amorphous hydrogenated silicon carbonitride (a-SiCN:H) containing 21 at.% hydrogen (Si46N32C26H28 model), one triplet O2 molecule, guest in the most stable position of one cell, its centre 2.54 Å from the nearest atom of the empty glass, nearest guest–host pair O–H at 2.47 Å | rev-vdW-DF2 on r2SCAN+rVV10 geometries (remark: not checked against measurements; the glass is a bond-switching model; the search can miss sites where the gas takes an electron or reacts; for the intact gas, which may also react with the glass) | solution energy (from the free gas, negative if bound): -0.31 eV
an extra Al atom in amorphous Zr2Al2O7, charge +3, Fermi level at mid-gap, mean over cells' lowest sites | HSE06 on r2SCAN geometries (remark: not checked against measurements; a learned potential made the glass) | solution energy (against a free Al atom): -7.42 eV
added Mo atom in hydrogenated amorphous silicon carbide with 42% H (SiC:H), charge state 0, ground-state site in each structural model, averaged over models | r2SCAN+rVV10 on r2SCAN geometries (remark: not checked against measurements; the glass is a bond-switching model) | solution energy (against bulk Mo): 2.54 eV | solution energy (against a free Mo atom): -3.45 eV
interstitial Al in amorphous Cu50Ta50, initial guess: largest voids, structure relaxed, mean across sites | DFT (r2SCAN) (remark: not checked against measurements; a learned potential made the glass) | solution energy (against bulk Al): -0.33 eV | solution energy at the easiest hop's saddle (against bulk Al): 0.81 eV
CuAl2 (copper dialuminide) (I4/mcm, #140), V_Cu–B complex, B with 2 Cu and 8 Al neighbors, incl. vacancy formation, μ_B from α-rhombohedral B, μ_Cu from pure Cu | DFT (r2SCAN) (remark: not checked against measurements) | solution energy (without zero-point energy): 1.62 eV
non-crystalline Ta2O5, one He atom, guest in the most stable position of one cell, its centre 2.55 Å from the nearest atom of the empty glass, nearest guest–host pair He–O at 2.59 Å | r2SCAN on r2SCAN+rVV10 geometries (remark: not checked against measurements; a learned potential made the glass) | solution energy (from the free gas, negative if bound): 0.06 eV
TiN (titanium nitride) (Fm-3m, #225), V_N–S complex, S coordinated by 6 Ti, vacancy formation energy included, S referenced to S2 gas and removed N to elemental N | PBEsol on rescaled r2SCAN geometries (remark: not checked against measurements) | solution energy (without zero-point energy): 2.50 eV | solution energy (with zero-point energy from r2SCAN): 2.55 eV
single Sr atom inserted into an organosilicate glass network (SiCOH) with a 2:3 ratio of methyl groups to Si atoms, charge state 0, ground-state site in each structural model, averaged over models | HSE06 on r2SCAN geometries (remark: not checked against measurements; the glass is a bond-switching model) | solution energy (against a free Sr atom): -1.31 eV
bridged organosilica glass (SiCOH) with 25% CH2 and 75% O bridges (simulated as Si32C16O48H32), one H2O molecule, guest in the most stable position of one cell, its centre 2.35 Å from the nearest atom of the empty glass, nearest guest–host pair H–O at 2.20 Å | rev-vdW-DF2 on r2SCAN+rVV10 geometries (remark: not checked against measurements; the glass is a bond-switching model) | solution energy (from the free gas, negative if bound): -0.56 eV
non-crystalline Si2N2O, one He atom, guest in the most stable position of one cell, its centre 3.08 Å from the nearest atom of the empty glass, nearest guest–host pair He–O at 3.08 Å | PBE0-D3(BJ) on r2SCAN+rVV10 geometries (remark: not checked against measurements; a learned potential made the glass) | solution energy (from the free gas, negative if bound): -0.06 eV
TiAl3 (I4/mmm), W on Ti's site | DFT (r2SCAN) (remark: not checked against measurements) | solution energy (against bulk W and bulk Ti): 0.70 eV
single Zn atom inserted into an organosilicate glass network (SiCOH) with a 2:3 ratio of methyl groups to Si atoms, charge state +1, EF at midgap, averaged over the lowest-energy site of each cell | PBEsol on r2SCAN geometries (remark: not checked against measurements; the glass is a bond-switching model) | solution energy (against bulk Zn): 2.67 eV | solution energy (against a free Zn atom): 1.09 eV
a-SiC:H with 42 at.% H (modeled as Si40C44H60), one NO molecule, guest in the most stable position of one cell, its centre 2.91 Å from the nearest atom of the empty glass, nearest guest–host pair O–H at 2.60 Å | r2SCAN on r2SCAN+rVV10 geometries (remark: not checked against measurements; the glass is a bond-switching model; the search can miss sites where the gas takes an electron or reacts) | solution energy (from the free gas, negative if bound): -0.14 eV
RuAl (ruthenium aluminide) (Pm-3m, #221), interstitial argon atom (Ar_i), Ar(g) → Ar at the minimum-energy site, neighbors: 4 Al, 4 Ru | PBEsol on rescaled r2SCAN geometries (remark: not checked against measurements; the small cell strains the interstitial, raising its energy) | solution energy (without zero-point energy): 11.24 eV | solution energy (with zero-point energy from r2SCAN): 11.29 eV
SiO2 (amorphous, Si:OH = 6:1, model formula Si36O75H6), one CO2 molecule, at the minimum-energy site of one simulation cell, centre 3.02 Å from the closest atom of the guest-free glass, closest contact O···O = 2.83 Å | PBE0-D3(BJ) on r2SCAN+rVV10 geometries (remark: not checked against measurements; the glass is a bond-switching model) | solution energy (from the free gas, negative if bound): -0.27 eV
TiTaN2 (I41/amd, #141), interstitial nickel atom (Ni_i), chemically ordered alloy | RPBE on r2SCAN geometries (remark: not checked against measurements) | solution energy (against bulk Ni): 5.62 eV